Calculated properties

Compound, Space group, System, Method, Remark, Result
cubic Rb₂LiIrO₆, Fm3̄m, -, GW (G0W0 from r2SCAN), -, lowest photon energy hν with α ≥ 10 μm⁻¹ 2.236 eV; reflectance R at λ = 589 nm 34.76 %; real part of the complex refractive index at 589 nm 3.843; imaginary part of the refractive index at 589 nm 0.325; real part of the complex refractive index at 193 nm 1.772; imaginary part of the refractive index at 193 nm 0.005
trigonal CsScCdF₆, P312, -, DFT (LDA), -, volume per atom 18.8 Å³/atom
chalcopyrite MgSiAs₂, -, "+3.6% shear, axes [001] and [100]", DFT-PBEsol, -, frequency of the lowest Γ-point optical mode (negative values denote imaginary frequencies) 71.27 cm⁻¹
rhombohedral PdPbF₆, R3̄, "biaxially strained by +2% in the (0001) plane, cell otherwise fixed", PET-MAD-S 1.6+D3(BJ) (machine-learned potential), -, frequency of the lowest Γ-point optical mode (negative values denote imaginary frequencies) 84.62 cm⁻¹
cubic HfNb₂O₇, Pa3̄, pressure: 2 GPa, DFT-PBEsol, -, frequency of the lowest Γ-point optical mode (negative values denote imaginary frequencies) 36.92 cm⁻¹; direction-averaged optical dielectric constant 3.563; orientationally averaged refractive index in the long-wavelength limit 1.887; birefringence n_∥ − n_⊥ relative to the optic axis 0.000
orthorhombic NaK₂TlBr₄, Cmmm, -, hybrid DFT (HSE06), doubtful: it includes the strain energy of another functional's geometry, alloy formation enthalpy from the Cmmm parent compounds NaTl₃Br₄ and NaK₃Br₄ -4.105 meV per atom
InAu2Sb, R-3m, -, DFT-PBEsol, -, mean density of states in a window of roughly ±0.2 eV centred on E_F 0.435 states/eV per atom; average electron speed at the Fermi level 11.08 10⁵ m/s
rhombohedral CdGaAsTe, R3m, -, hybrid DFT (HSE06), -, mean density of states in a window of roughly ±0.2 eV centred on E_F 0.015 states/eV per atom
orthorhombic InGa₂P₃, C222, -, DFT-PBEsol, -, frequency of the lowest Γ-point optical mode (negative values denote imaginary frequencies) 72.45 cm⁻¹; average κ_L at 300 K 40.83 W m-1 K-1; directionally averaged lattice thermal conductivity at 300 K without isotope scattering 42.12 W m-1 K-1
LaInOSe2, Aem2, -, DFT (r2SCAN), -, formation energy per atom -2.07 eV/atom
tetragonal PtRhAl₂, I4̄m2, -, DFT-PBEsol, -, direction-averaged ρλ 10.75 10⁻¹⁶ Ω m²; resistivity–mean free path product in the basal plane 9.819 10⁻¹⁶ Ω m²; ρλ along the c-axis 13.25 10⁻¹⁶ Ω m²; Poisson's ratio ν_H in the Hill approximation 0.418
hexagonal MoN₂, P6̄m2, "biaxially strained by -3% in the (0001) plane, cell otherwise fixed", B1WC, -, E_strain 45.77 meV per atom; mean in-plane stress σ_∥ (positive = tensile) -27.63 GPa
PtTeI2, P21/m, -, r2SCAN+rVV10+SOC, -, volume per atom 32.9 Å³/atom
orthorhombic ZnBiP, I2₁2₁2₁, -, MACE-MPA-0 (machine-learned potential), without LO-TO splitting, highest phonon wavenumber at q = 0 (without LO–TO splitting) 268 cm⁻¹
monoclinic Na₄H₂O₂BrCl, Pm, -, DFT (r2SCAN), -, formation energy per atom -1.66 eV/atom
rhombohedral CsAg₂RhF₆, R3̄, -, DFT (r2SCAN), without LO-TO splitting, highest phonon wavenumber at q = 0 (without LO–TO splitting) 516 cm⁻¹